DFT results

Compound & Symmetry & System & Theory & Remark & Result & expt. \\
\hline
NbTaV$_{4}$Ti$_{2}$Si$_{8}$ & Amm2 & - & DFT (PBEsol) & - & unit-cell parameter a 7.964 Å; lattice parameter b 5.994 Å; length of lattice vector c 9.400 Å; density 5.907 g/cm3; mean nearest-neighbor separation 2.559 Å; shortest Ta–neighbor distance in the first coordination shell 2.629 Å & - \\
Ru$_{9}$Nb$_{2}$Ta & Cmmm & (100) biaxial strain, ε = +1.6% & r2SCAN meta-GGA & - & unit-cell parameter a 5.418 Å; lattice parameter b 16.70 Å; length of lattice vector c 3.939 Å; density 11.89 g/cm3; mean nearest-neighbor separation 2.707 Å; shortest Nb–neighbor distance in the first coordination shell 2.709 Å & - \\
fcc Fe & - & - & DFT (PBE) & not the ground state & unit-cell parameter a 3.497 Å; Fe-site bond length averaged over the 12 nearest neighbours 2.473 Å & a = 3.647 Å (γ (fcc), phase stable 912-1394 C) \\
ordered Cd$_{0.8}$Hg$_{0.2}$Te & Imm2 & +1% [100] uniaxial strain & r2SCAN meta-GGA & - & unit-cell parameter a 4.690 Å; lattice parameter b 23.20 Å; length of lattice vector c 6.511 Å; density 6.038 g/cm3; mean nearest-neighbor separation 2.841 Å; shortest Cd–neighbor distance in the first coordination shell 2.839 Å & - \\
L10 PdFe & - & at 10 GPa & DFT (PBEsol) & - & unit-cell parameter a 2.624 Å; length of lattice vector c 3.655 Å; density 10.71 g/cm3; mean nearest-neighbor separation 2.604 Å; shortest Pd–neighbor distance in the first coordination shell 2.604 Å; longest Pd–neighbour distance in the first coordination sphere 2.624 Å & PdFe (L1_0, P4/mmm) at ambient pressure: a = 2.73, c = 3.73 Å (small primitive tetragonal cell) \\
HfMoO5 & Pmn21 & - & DFT (PBEsol) & - & unit-cell parameter a 3.826 Å; lattice parameter b 3.923 Å; length of lattice vector c 13.12 Å; density 5.976 g/cm3; mean nearest-neighbor separation 1.878 Å; shortest O–neighbor distance in the first coordination shell 1.727 Å & - \\
Ga$_{8}$FeLu$_{2}$ & P4/mmm & - & DFT (PBE) & - & unit-cell parameter a 4.202 Å; length of lattice vector c 11.06 Å & a = 4.195, c = 11 Å (Ho2CoGa8 type) \\
Cu$_{2}$Mg$_{3}$O$_{4}$Cl$_{2}$ & I4/mmm & at 12 GPa & r2SCAN meta-GGA & - & unit-cell parameter a 3.686 Å; length of lattice vector c 18.16 Å; density 4.508 g/cm3; mean nearest-neighbor separation 2.092 Å; shortest Mg–neighbor distance in the first coordination shell 2.265 Å; longest Mg–neighbour distance in the first coordination sphere 2.314 Å & - \\